Computed values

compound; space group; system; theory; remark; ionization potential (IP) [eV]; measured
hexagonal CdS; -; (11-20) facet, 10.3 Å film; DFT-PBEsol; -; 6.06; CdS (P63mc): ionisation energy = 7.21 eV
Cs5RbCl6; P-3m1; (10-10) surface, 12.6 Å film; DFT-r2SCAN; -; 5.63; -
Bi2Sb2S3Te3; Cm; (010) surface, 6.2 Å film; DFT-HSE06; doubtful: the cell's symmetry or starting geometry may have kept it from a lower structure; 5.15; -
ScCu3In2O6; C2/m, No. 12; (010) facet, 14.8 Å film; DFT-HSE06; -; 4.79; -
wurtzite AlAs; P63mc; (10-10) surface, 13.9 Å film; HSE03; -; 5.68; AlAs (F-43m): ionisation energy = 6 eV
AlGaMgO4; R3m, No. 160; (11-20) facet, 6.3 Å film; MS2; -; 6.29; -
AgP2BiSe6; R-3, No. 148; freestanding sheet, 1 layer; PBE+D3(BJ); doubtful; 5.64; -
Al3In2GaTe3Se3; -; sheet; HSE06@PBE; doubtful; 5.87; -